Within DFT-PBEsol, Hg substituting for Zn in ScAuZnIn (F-43m) (1 in 8) is found to have a substitution energy of 0.03 eV.
Ga substituting for Ni in NiTl2OsO6 (Fm-3m) (1 in 4) was studied in DFT-PBEsol (remark: not the ground state), where its substitution energy equals -2.62 eV.
Within DFT-HSE06, a molybdenum atom occupying a vanadium lattice site (Mo_V) in tetragonal VW2GeSi5 (I4mm) (1-in-4 replacement) is found to have a substitution energy of -0.12 eV.
Within DFT-HSE06, a platinum atom occupying a copper lattice site (PtCu) in monoclinic Co3CuAl4 (P2/m) (1-in-4 replacement) is found to have a substitution energy of -1.67 eV.
Within r²SCAN-L, a platinum atom occupying a palladium lattice site (PtPd) in monoclinic Pd2Cu2Sn (C2/m) (1-in-12 replacement) (remark: doubtful: it includes the strain energy of another functional's geometry) is found to have a substitution energy of 0.00 eV.
An aluminum atom occupying a magnesium lattice site (AlMg) in güggenite (MgCu2O3) (1-in-8 replacement) was studied in DFT-r2SCAN, where its substitution energy equals -1.00 eV.
Within DFT-r2SCAN, a gallium atom occupying a silicon lattice site (GaSi) in orthorhombic ZrCoSi (Pnma) (1-in-8 replacement) is found to have a substitution energy of 1.01 eV.
A gallium atom occupying a silicon lattice site (GaSi) in Mn5Si3-type Zr5Si3 (P6_3/mcm) (1-in-12 replacement) was studied in DFT-r2SCAN, where its substitution energy equals 0.64 eV.
Within PBEsol+D3(BJ), an iodine atom occupying a tellurium lattice site (ITe) (next to 4 Hg) in tetragonal CdHgSeTe (P-4m2) (1-in-8 replacement) is found to have a substitution energy of -0.27 eV.
Ge substituting for Pt in Pt2In3 (P-3m1) (1 in 12) was studied in rMS-RPBEl (remark: doubtful: it includes the strain energy of another functional's geometry), where its substitution energy equals 2.51 eV.
Te substituting for Se in AgInSe2 (R-3m) (1 in 26) was studied in DFT-HSE06 (remark: doubtful: it includes the strain energy of another functional's geometry), where its substitution energy equals 0.48 eV.
An oxygen atom occupying a fluorine lattice site (OF) in scheelite-type LiBiF4 (1-in-16 replacement) was studied in DFT-PBEsol, where its substitution energy equals 3.64 eV.